Computed values

With LDA, we obtain for ordered CdSe0.5S0.25Te0.25 (Pm) a volume per atom of 28.1 Å³ per atom.